First-principles data

With r²SCAN, we obtain for NiPI7 (P6_3, #173) a magnetization M of 0.22 μ_B/atom.